Calculated properties

At the DFT (PBEsol) level, Mg3Sc2Co2 in C2/m (-1.6% uniaxial strain along [001]) shows a calculated band gap of 0.00 eV.
According to DFT (PBEsol), La6ZnCuAl6Si4 in P-62m, no. 189 has an atomic volume of 21.5 Å³ per atom.
At the r2SCAN meta-GGA level, Ga7As6Sb in R3m, no. 160 shows a formation energy of -0.40 eV atom⁻¹.
According to DFT (PBEsol), CaMn2O5 in Pmmn, no. 59 has a magnetization M of 0.00 Bohr magnetons per atom.
At the r2SCAN meta-GGA level, Ag4Sn in C2/m, no. 12 (ε_biax = +3.6% in the (100) plane) (remark: doubtful) shows a strain energy of 8.749 meV/atom.
At the GLLB-SC level, InGeTe3 in P-31m (+1% biaxial strain in the (0001) plane) shows a calculated band gap of 0.83 eV.
At the HSE06 hybrid DFT level, Ag3Rh3Ir6Al4 in Cm (at 2 GPa) shows a calculated band gap of 0.00 eV.
According to DFT (PBEsol), Ru3Ir2Ni2 in R-3m, no. 166 (ε_biax = -1% in the (10-10) plane) has an atomic volume of 12.7 Å³ per atom.
At the SCAN level, Ta2CrMn in Fm-3m shows a DOS near E_F (about ±0.2 eV) of 0.795 states/eV per atom and an average electron speed at the Fermi level of 4.066 10⁵ m/s.
At the HSE06+D3 level, HfZrTiSe6 in P312, no. 149 (+1.5% biaxial strain in (0001), no Poisson relaxation) shows a calculated direct gap E_g,dir of 1.460 eV, a strain energy of 4.386 meV/atom and an average in-plane stress (tensile positive) of 2.006 GPa.
According to MS-PBEl, ZrIr8 in I4/mmm, no. 139 has a DOS near E_F (about ±0.2 eV) of 1.070 states/eV per atom.
According to HSE06 hybrid DFT, Ba2CoNiN2 in Pmmm, no. 47 (remark: doubtful) has a formation energy of -0.49 eV atom⁻¹.
According to DFT-LDA, BaSrLi2P2 in P-3m1, no. 164 has a compression modulus of 50 GPa.
According to HSE03, Ba4Sn3Ge9 in Cm (+1.6% uniaxial strain along [001]) has a DOS near E_F (about ±0.4 eV) of 0.366 states/eV per atom.
At the PBEsol+DMFT level, CoCuAl in I4mm, no. 107 shows a largest screened d-shell local moment in the paramagnetic phase of 0.194 Bohr magnetons, a max. instantaneous d moment of 1.370 Bohr magnetons and a quasi-particle mass in units of the bare band mass of 1.376.
According to PBEsol+U, anatase TiO2 (ε_biax = +2% in the (001) plane) has a strain energy of 8.678 meV/atom and an average in-plane stress (tensile positive) of 6.041 GPa.
According to PET-OMat-S (machine-learned potential), Rh4Ni5 in I4/mmm (remark: without LO-TO splitting) has a highest Γ-point phonon frequency of 243 cm^-1.
At the HLE17 level, Cd5BeSSe5 in P3m1, no. 156 shows a harmonic average of the effective mass of holes over crystal directions of 0.502 m_e.
At the DFT (PBEsol) level, Mo4MnGaSe8 in F-43m, no. 216 shows a magnetization M of 0.29 Bohr magnetons per atom.
According to PET-OMat-S (machine-learned potential), BiTiF6 in R-3, no. 148 (-0.75% uniaxial strain parallel to [0001]) (remark: doubtful: it relaxed to a cell whose proportions differ from the given one's by over 8%) has a strain energy of 0.123 meV/atom and a σ (uniaxial, tension positive) of -0.240 GPa.
According to SOGGA, VTaMnGe in F-43m has a DOS near E_F (about ±0.2 eV) of 1.248 states/eV per atom, an average electron speed at the Fermi level of 2.460 10⁵ m/s, a C11 of 199.2 GPa, a C12 of 227.6 GPa and a C44 of 36.87 GPa.
According to DFT (PBEsol), Ta3W5 in R32, no. 155 has an atomic volume of 16.6 Å³ per atom.
At the r2SCAN meta-GGA level, AuPbAs in P213, no. 198 shows an atomic volume of 23.8 Å³ per atom.
At the rev-vdW-DF2 level, LaFBr2 in R3m, no. 160 (at the lattice parameters of LaFI2) (remark: doubtful) shows a CBM effective mass of 2.92 m_e.
At the r2SCAN meta-GGA level, Ag3CuSe2 in R32, no. 155 (ε_biax = -1% in the (11-20) plane) shows a strain energy of 1.149 meV/atom and an average in-plane stress (tensile positive) of -0.887 GPa.
According to rVV10, Hf2PtS6 in C2/m, no. 12 (at 6 GPa) (remark: doubtful) has a CBM effective mass of 0.44 m_e.
According to r2SCAN meta-GGA, MnGaGe in P4/nmm, no. 129 (ferromagnetic (100) planes stacked antiferromagnetically) has a crystal density of 6.743 g/cm³ and an average nearest-neighbor distance of 2.537 Å.
According to PBEsol+DMFT, Hf2V2SSe7 in P3m1, no. 156 has a largest screened d-shell local moment in the paramagnetic phase of 0.713 Bohr magnetons, a max. instantaneous d moment of 1.901 Bohr magnetons and a quasi-particle mass in units of the bare band mass of 1.722.
At the MACE-MPA-0 (machine-learned potential) level, Cu2CoI4 in Fmm2, no. 42 (+2.25% biaxial strain in (001), no Poisson relaxation) shows a strain energy of 3.622 meV/atom and an average in-plane stress (tensile positive) of 0.778 GPa.
At the MGGAC level, Hf3ZrS5Te3 in P3m1, no. 156 (+2.4% biaxial strain in (0001), no Poisson relaxation) shows a calculated band gap of 0.33 eV.
According to r2SCAN meta-GGA, VPbO2 in R-3m has a DOS near E_F (about ±0.2 eV) of 0.513 states/eV per atom, an average electron speed at the Fermi level of 3.011 10⁵ m/s, a spin polarisation near the Fermi level of 85.73 % and a maximum spin magnetic moment on a single atom of 1.581 Bohr magnetons.
According to HSE06 hybrid DFT, Zr3MnAl3Si2 in P-62m (remark: without LO-TO splitting) has a highest Γ-point phonon frequency of 386 cm^-1.